First-principles data

| Compound | Symmetry | System | Functional | Result | measured |
|---|---|---|---|---|---|
| CdSiP2 chalcopyrite | - | - | r2SCAN | lattice constant a 5.693 Å; lattice constant c 10.47 Å; density 3.962 g/cm³; mean distance to the nearest neighbour 2.332 Å; shortest distance from Cd to its first shell of neighbours 2.569 Å; longest distance from Cd to its first shell of neighbours 2.569 Å | a = 5.678, c = 10.423 Å (tetragonal), density 4 g/cm³ (chalcopyrite) |
| Sc3FeO | Pm-3m | biaxially strained by -1.5% in the (111) plane | PET-OMat-S (machine-learned potential) | volume 17.0 Å³/atom | - |